BCl3 adsorbed on hydroxylated α-Al2O3(0001) with 15.3 × 10¹⁴ bridging OH per cm², coverage 0.73 × 10¹⁴ cm⁻², molecular state | rev-vdW-DF2//r2SCAN+rVV10 (remark: not checked against measurements; a bond of the surface opens) | E_slab+ads − E_slab − E_ads,free: -1.41 eV
(1,5-cyclooctadiene)(ethylcyclopentadienyl)iridium adsorbed on bare Ir(111), coverage 0.63 × 10¹⁴ cm⁻², molecular state | r2SCAN+rVV10 (remark: this method missed its lab check) | E_slab+ads − E_slab − E_ads,free: -1.59 eV
SiF3CH3* on Si-terminated tetragonal MoSi2(112) with F* preadsorbed at 14.5 nm⁻², 1.24 nm² of surface per periodic cell | rev-vdW-DF2 (remark: this method missed its lab check on clean surfaces; the surface itself rearranges; the layer rearranges into a lower form than its reference; an adsorbed state may be short-lived; may include a further rebuilding of the surface) | chemisorption or physisorption energy (negative if bound): -0.45 eV | adsorption energy penalty vs. the clean surface (positive = weaker binding): -0.14 eV
CF2 adsorption on fluorinated rutile-phase TiO2(110) (5.2 F_t and 5.2 F_br per nm²), coverage 0.87 × 10¹⁴ cm⁻², molecular state | RPBE-D3//r2SCAN+rVV10 (remark: not checked against measurements; depends on the slab's thickness; the surface is metastable, as it has a lower form; at best metastable, as a reacted form is lower in r2SCAN+rVV10) | E_slab+ads − E_slab − E_ads,free: 0.09 eV
MoO2Cl2 adsorbed on fluorinated monoclinic ZrO2(-111), with 18.0 F per nm², coverage 0.75 per nm², intact | ωB97M-V//r2SCAN+rVV10 (remark: not checked against measurements; the surface is metastable, as it has a lower form; a bond of the surface opens) | E_slab+ads − E_slab − E_ads,free: -1.01 eV
HF on clean Si(111)-(2×2) with adatoms and rest atoms, coverage 0.65 × 10¹⁴ cm⁻², molecular state | rev-vdW-DF2//r2SCAN+rVV10 (remark: the same calculation in r2SCAN+rVV10 missed its lab check; at best metastable, as a reacted form is lower in r2SCAN+rVV10) | E_slab+ads − E_slab − E_ads,free: -0.37 eV
BCl3 adsorbed on amorphous Si3N4 with 4.3 NH2 and 4.3 NH per nm², coverage 0.86 × 10¹⁴ cm⁻², molecular state | RPBE-D3//r2SCAN+rVV10 (remark: not checked against measurements; one small patch, and a learned potential made the glass; the surface is metastable, as it has a lower form) | E_slab+ads − E_slab − E_ads,free: -1.62 eV
HfCl4 on clean monoclinic HfO2(001), coverage 0.95 × 10¹⁴ cm⁻², molecular state | ωB97M-V//r2SCAN+rVV10 (remark: not checked against measurements; partly dissociated, with a bond stretched by over 18%; the surface is metastable, as it has a lower form; a bond of the surface opens) | E_slab+ads − E_slab − E_ads,free: -4.61 eV